Simulation summary

We ran a collision-limit estimate on ωB97M(2)//PBE0-D3(BJ) on the gas-phase reaction AsMe2(NHtBu) → AsMe2 + NHtBu (remark: not checked against measurements) and found that its log10(k∞,max/s⁻¹) at 200 °C is -10.5, its log10(k∞,max/s⁻¹) at 300 °C is -5.2 and its log10(k∞,max/s⁻¹) at 400 °C is -1.5.
When the etch step CCl4(g) → CCl3 (on 2 Re) + Cl (on 3 Re), where the CCl3 is held only through its Cl, with no bond from its C to the surface (CCl4 breaking its C-Cl bond) on Re(0001) at zero adsorbate coverage (lateral cell area of 1.05 nm²) is calculated with rev-vdW-DF2//r²SCAN+rVV10 (remark: not checked against measurements), the adsorption energy of the unreacted molecule (negative = exothermic) is -1.26 eV.
When H2O adsorbed on bare anatase TiO2(001) (coverage 0.78 per nm², reacted: split into OH (on Ti) and H (on O), 1 O-H bond opened) is calculated with HSE06-D3//r²SCAN+rVV10 (remark: not checked against measurements; the real surface's reconstruction is left out), the reaction energy for chemisorption from the gas, with reaction at the surface (negative = exothermic) is -2.19 eV.
We ran r2SCAN on Ta at the Mo Σ3 (112) symmetric tilt GB with [1-10] tilt axis (bcc) (one solute per 0.73 nm² of boundary area) (remark: this method missed its lab check) and found that its ΔE_seg for the most stable segregation site, bulk Mo substitutional reference (negative = attractive) is 0.03 eV.
When an In atom (bonded to 5 O at 2.02 to 2.26 Å) in amorphous InGaZnO4 of low density (5.24 g/cm³) (defect-free, quenched sample 6) is calculated with LAK on r²SCAN geometries (remark: such values missed their lab check, which had only other elements; a learned potential made the glass), the C_Q (e²qQ/h) of ¹¹⁵In is -348 MHz.
We ran r2SCAN on a Zn atom (bonded to 4 O; 3.93 Å from the defect) at an O vacancy (charge 0; the missing O was bonded to 1 In, 1 Ga and 1 Zn; nearest metals Ga at 1.5 Å, Zn at 1.7 Å, In at 2.4 Å, Zn at 3.2 Å and In at 3.7 Å) in amorphous InGaZnO_x (In/Ga/Zn molar ratio 5/1/6) (remark: not checked against measurements; a learned potential made the glass; with the core hole its sign may differ) and found that its ΔEB(Zn 1s, initial state) with respect to the pristine-film Zn average is -0.01 eV and its initial-state Zn 1s core-level binding energy shift relative to the same atom in the defect-free structure is -0.23 eV.
We ran LAK ΔSCF on r²SCAN geometries on an O atom (bonded to 4 Zr at 2.13 to 2.34 Å; 4.5 Å into the monoclinic ZrO2(010) from the electrode's outer plane) in a stack of monoclinic ZrO2(010) slab contacted on both sides by TiN(001), with a surplus of 5.5 O atoms nm⁻² (remark: atoms' shifts narrowly missed their lab check; one small model of the interface; the oxide's binding energies are probably too high) and found that its O 1s binding energy relative to the Fermi level, calibrated to one measured line is 530.78 eV.
When the process TiCl3(O2CH)(g) + e⁻ → TiCl3(g) + O2CH⁺(g, rearranged) + 2e⁻ is calculated with r²SCAN-D4//ωB97X-D3(BJ) (remark: not checked against measurements), the thermodynamic threshold energy at 0 K is 11.83 eV.
When SiO adsorbed on Si-terminated CoSi2(111) is calculated with rev-vdW-DF2, the shortest interfacial O–Si bond, adsorbate O to surface Si is 1.71 angstrom, the shortest interfacial Si–Co bond, adsorbate Si to surface Co is 2.37 angstrom, the d_min(Si_ads-Si_surf) is 2.52 angstrom and the adsorbate O–Si bond length is 1.70 angstrom.
We ran r2SCAN on an O atom (bonded to 2 In and 1 Ga; to 3 In and 1 Ga without the defect; 3.08 Å from the defect) at an O vacancy holding one H (charge -1; as H on metal; the missing O was bonded to 4 In; nearest metals Ga at 1.6 Å, In at 2.2 Å, In at 2.3 Å, In at 2.6 Å and In at 3.7 Å) in amorphous In-Ga-O with In:Ga = 3:1 (remark: such values missed their lab check; a learned potential made the glass; it may ionize in a larger cell; metals trap two of the electrons, and in HSE06 such forms are almost never as stable as charge +1) and found that its ¹⁷O quadrupole coupling C_Q (eQV_zz/h) is 3.54 MHz and its quadrupole asymmetry parameter η is 0.47.
When the gas-phase reaction Cu(acnac)2 → Cu(acnac) + acnac (acnac: 4-methylamino-3-penten-2-onato) is calculated with ωB97M(2)//PBE0-D3(BJ) (remark: not checked against measurements), the ΔH_diss(298 K) of the bond is 256.0 kJ mol⁻¹.
When the aqueous cleavage of the Si-F bond of Si(OH)3-F by OH⁻ (3 further explicit waters, etchant at 1 mol/L, associative path) is calculated with B3LYP-D4/C-PCM (remark: this method missed its lab check), the Gibbs free energy rise ΔG (25 °C, between the two barrier-defining points of ωB97M-V) is 63.9 kJ mol⁻¹.
We ran r²SCAN-D4//ωB97X-D3(BJ) on the gas-phase dissociative electron attachment e⁻ + MoCl4(NMe2) → MoCl3(NMe2) + Cl⁻ (remark: not checked against measurements) and found that its thermodynamic threshold energy at 0 K is -0.99 eV.
We ran RPBE on rescaled r²SCAN geometries on cleavage on the (001) plane of VAl3 (I4/mmm) (D022 structure, cut between atomic planes 2.06 Å apart, with Al outermost on one side and V and Al on the other) (remark: not checked against measurements; may be of another magnetic state) and found that its ideal work of separation to form two surfaces relaxed with (1×1) periodicity is 3.73 J/m^2, its sum of the unrelaxed surface energies of the two cleavage faces (γ1 + γ2) is 3.84 J/m^2 and its maximum traction under rigid separation (estimated at the r2SCAN peak-traction opening) is 25.3 GPa.
We ran r²SCAN-D4//ωB97X-D3(BJ) on the appearance of H⁺ from gaseous BiH3 under electron impact (co-products: BiH2 + 2 e⁻) (remark: not checked against measurements) and found that its thermodynamic threshold energy at 0 K is 16.04 eV.
We ran rev-vdW-DF2 on Cu(cyclo[CCHCHCHCH])(P(CH3)3) adsorbed on Cu(111) (remark: this method missed its lab check) and found that its energy of formation from Cu(s), CH4(g), PH3(g) and H2(g) is 6.26 eV.
We ran HISS on substitutional F at the O site in a-InGaZnO with In:Ga:Zn = 2:2:1 (original O coordination: 1 Ga at 1.93 Å, 2 In at 2.09 and 2.15 Å, 1 Zn at 2.15 Å, electron chemical potential at the CBM, referred to half a molecule each of F2 and O2) (remark: a learned potential made the glass; not checked against measurements; one site in one model) and found that its defect formation energy, q = +1 is -0.64 eV.
When Fe at the Hf position in orthorhombic ordered Hf0.5Zr0.5O2 (Cmmm, No. 65) is calculated with HSE06 (remark: less sure for a partly filled d or f shell; a charge may not be stable; the carriers may be the host's own; the host's gap may be too narrow; this method missed its lab check), the transition level ε(2+/+) measured from the VBM is 0.43 eV and the transition level ε(2+/+) measured down from the CBM is 4.89 eV.
When O⁻ formation from gaseous IO2 by electron-induced ion-pair dissociation, leaving IO⁺ is calculated with r²SCAN-D4//ωB97X-D3(BJ) (remark: not checked against measurements), the thermodynamic threshold energy at 0 K is 10.80 eV.
When Ir lattice-matched in-plane to an Co(0001) substrate is calculated with rev-vdW-DF2 (remark: the same calculation in r2SCAN+rVV10 missed its lab check on wetting), the ΔE per atom for adding monolayer 1 from unstrained bulk metal (< 0 for wetting) is 0.43 eV, the ΔEf (ML 2) per atom vs. unstrained bulk metal is 0.97 eV, the ΔEf (ML 3) per atom vs. unstrained bulk metal is 0.83 eV, the first-monolayer wetting energy per unit area relative to the bulk metal (negative = wetting) is 1.30 J/m^2, the cohesive energy per atom of the first monolayer on the substrate, including film–substrate bonding, vs. free atoms (positive = bound) is 7.28 eV and the energy per atom to bury the first monolayer beneath the top substrate layer is 0.35 eV.
We ran HSE06 ΔSCF on r²SCAN geometries on an O atom (neighbours Ga at 1.87 Å (which has 4 O), Ga at 1.94 Å (5 O), In at 2.23 Å (7 O), In at 2.29 Å (6 O)) in amorphous In-Ga oxide (In:Ga = 1:1) (defect-free, quenched sample 4) (remark: not checked against measurements; a learned potential made the glass) and found that its ΔBE(O 1s) relative to the O mean in the defect-free film is 1.04 eV.
We ran r²SCAN-D4//ωB97X-D3(BJ) on the gas-phase ion-pair formation e⁻ + SnCl2(NEt2) → SnCl2⁻ + NEt2⁺ (rearranged) + e⁻ (remark: not checked against measurements) and found that its thermodynamic threshold energy at 0 K is 4.68 eV.
We ran r²SCAN+rVV10 on a SrNbO3/t-KNbO3 (P4mm)/SrNbO3 (001) junction with SrO-terminated electrodes at zero bias (short circuit) (17 cation planes thick, ending in NbO2, cubic perovskite SrNbO3 strained to fit the film, abrupt single-domain model, at the interface that the polarization points away from) (remark: not checked against measurements) and found that its vertical distance between the outermost film cations and the electrode's surface plane is 2.09 angstrom, its buckling of the first electrode layer is 0.16 angstrom, its σ_Bader (electrode half next to the interface) is 1.98 e/nm², its average Bader charge of the film's outermost O atoms is -1.31 e and its maximum protrusion of film oxygen beyond the film's outermost cations is 0.26 angstrom.
When the reaction La* + 3 F* + 3 Al(CH3)3(g) → La vacancy + La(CH3)3(g) + 3 AlF(CH3)2(g) at a top La atom (originally bonded to 9 F) on LaF3 surface with (0001) orientation (lateral cell area of 1.33 nm²) is calculated with rev-vdW-DF2//r²SCAN+rVV10 (remark: r2SCAN+rVV10 missed its lab check on which materials etch), the overall energy of reaction per atom etched is 7.46 eV.
When InGaZnO4 (R3m) with Sc on 25% of the In sites (3.1×10²¹ cm⁻³) (crystal with Ga and Zn in separate layers, periodic array of neutral dopants, at the undoped r2SCAN lattice, no spin-orbit coupling) is calculated with HSE06 on r²SCAN geometries (remark: not checked against measurements), the number of free carriers per dopant atom in the host bands is 0.00, the theoretical band gap Eg of the undoped host is 2.996 eV and the theoretical gap between occupied and unoccupied bands of the doped supercell at the sampled k-points is 3.276 eV.
We ran r2SCAN on a Zn atom (bonded to 4 O; 2.68 Å from the defect) at interstitial H (charge +1; as a hydroxyl; nearest metals Zn at 2.5 Å, Zn at 2.5 Å, In at 2.7 Å, Zn at 2.7 Å and In at 3.0 Å) in amorphous InGaZnO_x (In/Ga/Zn molar ratio 2/1/3) (remark: not checked against measurements; a learned potential made the glass; without the cell's charged background, about 0.2 eV higher per unit of positive charge; with the core hole its sign may differ) and found that its ΔEB(Zn 1s, initial state) with respect to the pristine-film Zn average is 0.28 eV and its initial-state Zn 1s core-level binding energy shift relative to the same atom in the defect-free structure is 0.36 eV.
We ran PBE0-D3(BJ) on r²SCAN+rVV10 geometries on the reaction Si-CH3 + H2O → Si-OH + CH4 of one molecule with one Si-CH3 bond in organosilicate glass (SiCOH) with one methyl group to each Si (modelled as Si22C22O33H66) (at one 1.84 Å bond picked as typical, with the attacked Si bonded to 3 O and 1 C, and the leaving C to 3 H and 1 Si at angles of 109°, 111° and 113° to the bond) (remark: barely checked against measurements; the glass is a bond-switching model; probably about 0.2 eV too low, to judge by coupled cluster on molecules) and found that its reaction barrier measured from the free molecule and the empty glass is 2.00 eV and its Ea (from the molecule's lowest state next to the bond) is 2.05 eV.
We ran r2SCAN on a Ga atom (neighbours O at 1.82, 1.85, 1.85 and 1.86 Å; nearest metal Ga at 3.06 Å; 2.46 Å from the defect) at interstitial H (charge 0; as H on metal; nearest metals Zn at 1.7 Å, Ga at 2.0 Å, Zn at 2.3 Å, Ga at 2.5 Å and Ga at 3.4 Å) in amorphous InGaZnO_x (In/Ga/Zn molar ratio 1/1/2) (remark: a learned potential made the glass; the structure isn't a minimum in HSE06; this method's Ga and In couplings were 30 to 70% too small in two measured radicals; the isotropic part lacks core polarization; this form is never the stable one in HSE06) and found that its ⁶⁹Ga isotropic hyperfine coupling constant is -32.4 MHz, its ⁶⁹Ga principal hyperfine coupling (smallest in magnitude) is -32.1 MHz, its principal ⁶⁹Ga HFCC (middle in magnitude) is -32.1 MHz and its ⁶⁹Ga hyperfine principal value (largest in magnitude) is -32.9 MHz.
We ran LDA on r²SCAN+rVV10 geometries on an Sc_Al–O_N complex at the 180° domain wall lying in the (10-10) plane of wurtzite AlN (zigzag-type IDB*, q = +1, defect coordinates (0.333, 0.667, 0) and (0.333, 0.667, -0.5) referred to the non-polar parent structure, defect coverage of one per 93 Å² of wall, planar wall displacement) (remark: not checked against measurements) and found that its domain-wall motion barrier without the defect, for the same wall area is 2.976 eV.
When a random distribution of Si on the V sublattice of hexagonal vanadium disilicide (VSi2) (P6_222, No. 180) (17% of V sites, equivalent to 5.8 per 100 total lattice sites, no thermal vibrations, isotropic average) is calculated with PBEsol + Kubo-Greenwood (remark: not checked against measurements; the host has few or slow carriers, so it may be off severalfold), the ρ0 is 178 μΩ·cm and the ρ_res/c (c = defect concentration) is 31 μΩ cm per % of sites.
When Ca and Si co-doped wurtzite AlN (16.7% and 16.7% of cation sites, respectively) ((0001) film, in-plane biaxial strain +2%, a single quasi-random Al32Ca8Si8N48 configuration) is calculated with r²SCAN+rVV10 (remark: not checked against measurements), the open-circuit longitudinal sound velocity along the c axis is 9.57 km s⁻¹.
When gaseous MoO3 (name: molybdenum trioxide) is calculated with CCSD(T)//ωB97X-D3(BJ), the IP_ad is 11.08 eV.